Compound & Space group & Theory & Result \\
\hline
CuSiSr & P-6m2, hexagonal & DFT (r2SCAN) & first-neighbor distance r(Cu–Si) 2.36 angstrom; first-neighbor distance r(Sr–Cu) 3.33 angstrom \\
AgF₈GeLi₂ & Cmmm, orthorhombic & DFT (r2SCAN) & first-neighbor distance r(Ge–F) 1.79 angstrom; first-neighbor distance r(Li–F) 2.01 angstrom; first-neighbor distance r(Ag–F) 2.02 angstrom \\
Cr₂F₂ORa₂Se₂ & I4/mmm, tetragonal & DFT (r2SCAN) & first-neighbor distance r(Cr–O) 2.11 angstrom; first-neighbor distance r(Ra–F) 2.70 angstrom; first-neighbor distance r(Cr–Se) 2.76 angstrom \\
C3H4BrCdN3S & P21/c & r2SCAN+rVV10 & first-neighbor distance r(C–H) 1.08 angstrom; first-neighbor distance r(C–N) 1.31 angstrom; first-neighbor distance r(C–S) 1.72 angstrom; first-neighbor distance r(Cd–N) 2.27 angstrom; first-neighbor distance r(Cd–Br) 2.59 angstrom \\
MgMn₈O₃₀Si₁₀ & P1, triclinic & r2SCAN+U & first-neighbor distance r(Si–O) 1.58 angstrom; first-neighbor distance r(Mn–O) 1.82 angstrom; first-neighbor distance r(Mg–O) 2.04 angstrom \\
FGdO₃S & P2₁/m, monoclinic & DFT (r2SCAN) & first-neighbor distance r(S–O) 1.50 angstrom; first-neighbor distance r(Gd–F) 2.22 angstrom \\
Ce₂O₂Sn & I4/mmm, tetragonal & DFT (r2SCAN) & first-neighbor distance r(Ce–O) 2.32 angstrom; first-neighbor distance r(Ce–Sn) 3.57 angstrom \\
Cr₃F₁₂MoRb₂ & C2/m, monoclinic & r2SCAN+U & first-neighbor distance r(Cr–F) 1.94 angstrom; first-neighbor distance r(Mo–F) 2.04 angstrom; first-neighbor distance r(Rb–F) 2.80 angstrom \\
Rb₂Se₂TeTi & C2/m, monoclinic & r2SCAN+rVV10 & first-neighbor distance r(Ti–Se) 2.33 angstrom; first-neighbor distance r(Ti–Te) 2.56 angstrom; first-neighbor distance r(Rb–Se) 3.37 angstrom \\
Y3Mg3CuSi2 & P-62m & DFT (r2SCAN) & first-neighbor distance r(Mg–Cu) 2.75 angstrom; first-neighbor distance r(Mg–Si) 2.78 angstrom; first-neighbor distance r(Y–Cu) 2.99 angstrom \\
Ge₂HoRu₂ & I4/mmm, tetragonal & DFT (r2SCAN) & first-neighbor distance r(Ru–Ge) 2.42 angstrom; first-neighbor distance r(Ho–Ru) 3.23 angstrom \\
Cl₆Cs₃Mn & I4/mmm, tetragonal & r2SCAN+U+rVV10 & first-neighbor distance r(Mn–Cl) 2.26 angstrom; first-neighbor distance r(Cs–Cl) 3.39 angstrom \\
B₃O₆Sc & C2, monoclinic & DFT (r2SCAN) & first-neighbor distance r(B–O) 1.33 angstrom; first-neighbor distance r(Sc–O) 2.08 angstrom \\
C16H10Br2F4N2 & P-1 & r2SCAN+rVV10 & first-neighbor distance r(C–H) 1.07 angstrom; first-neighbor distance r(C–F) 1.33 angstrom; first-neighbor distance r(C–N) 1.33 angstrom; distance between nearest carbon atoms 1.35 angstrom; first-neighbor distance r(C–Br) 1.89 angstrom; first-neighbor distance r(H–Br) 2.52 angstrom \\
MnNpO₄ & Cmmm, orthorhombic & r2SCAN+U & first-neighbor distance r(Mn–O) 1.96 angstrom; first-neighbor distance r(Np–O) 1.97 angstrom \\
Tl2ReBr2F4 & C2/m & r2SCAN+rVV10 & first-neighbor distance r(Re–F) 1.96 angstrom; first-neighbor distance r(Re–Br) 2.52 angstrom; first-neighbor distance r(Tl–F) 2.81 angstrom \\
Hf₂La₃N₃O₄ & Imm2, orthorhombic & DFT (r2SCAN) & first-neighbor distance r(Hf–O) 2.03 angstrom; first-neighbor distance r(Hf–N) 2.10 angstrom; first-neighbor distance r(La–O) 2.29 angstrom; first-neighbor distance r(La–N) 2.48 angstrom \\
C₇H₉NO₄S & P-1, triclinic & r2SCAN+rVV10 & first-neighbor distance r(H–N) 1.03 angstrom; first-neighbor distance r(C–H) 1.08 angstrom; first-neighbor distance r(C–O) 1.34 angstrom; distance between nearest carbon atoms 1.38 angstrom; first-neighbor distance r(O–S) 1.45 angstrom \\
AgIr₂Y₃ & P4/mmm, tetragonal & DFT (r2SCAN) & first-neighbor distance r(Y–Ir) 2.93 angstrom; first-neighbor distance r(Y–Ag) 3.16 angstrom \\
Ba₆CuPd & P-31c, trigonal & DFT (r2SCAN) & first-neighbor distance r(Ba–Pd) 3.19 angstrom; first-neighbor distance r(Ba–Cu) 3.27 angstrom \\
Au₂Pd₅Pt₅ & P-1, triclinic & DFT (r2SCAN) & distance between nearest platinum atoms 2.76 angstrom; distance between nearest palladium atoms 2.77 angstrom; first-neighbor distance r(Pd–Pt) 2.77 angstrom; first-neighbor distance r(Pd–Au) 2.78 angstrom \\
Ba3Rh2HfO9 & P-3m1 & DFT (r2SCAN) & first-neighbor distance r(Rh–O) 2.00 angstrom; first-neighbor distance r(Hf–O) 2.07 angstrom; first-neighbor distance r(Ba–O) 2.81 angstrom \\
Ca₂La₃Sn₃ & P6₃/mcm, hexagonal & DFT (r2SCAN) & first-neighbor distance r(La–Sn) 3.22 angstrom; first-neighbor distance r(Ca–Sn) 3.42 angstrom \\
Co₂CuF₉ & C2, monoclinic & r2SCAN+U & first-neighbor distance r(Co–F) 1.83 angstrom; first-neighbor distance r(Cu–F) 1.87 angstrom \\